- a shorted capacitor of polar (Pca21) ZrO2 (001) between Co-ended CoSi2(001) electrodes, 8 cation planes thick, fluorite-type CoSi2 strained to fit the film, abrupt single-domain model, polarization counted from cubic fluorite, polarized from bottom to top, with one O moved from the film's outermost layer into the electrode at the bottom interface, one per 53 Å², neutral cell: LDA on r²SCAN+rVV10 geometries (remark: the same calculation in r2SCAN+rVV10 missed its lab check) energy to move that O into the electrode 2.18 eV
- shorted FeCAP made of (001)-oriented Pca21 Hf0.5Zr0.5O2 and V(110) electrodes, 8 cation planes thick, ordered alloy, bcc V strained to fit the film, abrupt single-domain model, polarization counted from cubic fluorite, polarized from bottom to top, with one O moved from the film's outermost layer into the electrode at the top interface, one per 79 Å², neutral cell: RPBE on r²SCAN+rVV10 geometries (remark: the same calculation in r2SCAN+rVV10 missed its lab check) energy to move that O into the electrode 0.60 eV
- orthorhombic (Pca2_1) Hf0.5Zr0.5O2(001) ferroelectric capacitor with Ta-terminated TaC(111) electrodes at zero bias, 8 cation planes thick, ordered alloy, rock-salt TaC strained to fit the film, abrupt single-domain model, polarization counted from cubic fluorite, polarized from bottom to top, with one O moved from the film's outermost layer into the electrode at the bottom interface, one per 79 Å², neutral cell: spin-polarized r²SCAN+rVV10 on geometries relaxed without spin (remark: the same calculation in r2SCAN+rVV10 missed its lab check) energy to move that O into the electrode 7.14 eV
- shorted FeCAP made of (001)-oriented Pca21 HfO2 and Ir(110) electrodes, 8 cation planes thick, fcc Ir strained to fit the film, abrupt single-domain model, polarization counted from cubic fluorite, polarized from bottom to top, with one O moved from the film's outermost layer into the electrode at the bottom interface, one per 79 Å², neutral cell: r²SCAN+rVV10 (remark: this method missed its lab check) energy to move that O into the electrode 4.76 eV